Calculated properties

Formula, Space group, System, Theory, Remark, Result
Mg3Pt2ZnGa3, P-62m, -, HSE06, -, formation energy from the elements -0.58 eV atom⁻¹
Ga2NAs, "P3m1, no. 156", (11-20)-plane biaxial strain: +0.5%, r²SCAN, -, strain perpendicular to the (11-20) plane -0.577 %
TaVMn4Ga2, "I4/mmm, no. 139", -, MACE-MPA-0 (machine-learned potential), -, formation energy from the elements -0.23 eV atom⁻¹
Pt3Se4Te2, "P3m1, no. 156", uniaxially strained by -0.8% along [11-20], r²SCAN+D3(BJ), without LO-TO splitting, highest-frequency Γ mode without LO–TO splitting 219 1/cm
K3AgAu2Cl6, C2/m, -, PBEsol, -, average high-frequency dielectric constant 2.416; polarization-averaged long-wavelength refractive index 1.554
VFe4AlSi2, "R-3m, no. 166", -, PBEsol, -, C33 462.6 GPa; C44 158.0 GPa; Poisson's ratio ν_H in the Hill approximation 0.244; longitudinal wave velocity of the polycrystalline aggregate 8.198 km s⁻¹; transverse acoustic velocity v_T in polycrystalline form 4.773 km s⁻¹; Debye temperature from elastic constants 716.9 K
HfNb3S6Te2, "P3m1, no. 156", -, rVV10, -, mean atomic volume 22.6 Å³/atom
SrLuAgSe3, Cmcm, -, PBEsol, -, softest optical mode frequency at q = 0 (negative if unstable) 37.26 1/cm
CaReF6, "R-3, no. 148", -, PBEsol, doubtful: this method may have relaxed the cell to another structure than the given one, theoretical energy band gap 1.53 eV
Al4PAs2Sb, "P-42m, no. 111", -, PBEsol, -, electron band mass 0.18 m₀
In2AlPAs2, "Cm, no. 8", -, MACE-MPA-0 (machine-learned potential), -, mean atomic volume 26.3 Å³/atom
BaZnAl3, "I-4m2, no. 119", -, PET-MAD-S 1.6 (machine-learned potential), -, formation energy from the elements -0.25 eV atom⁻¹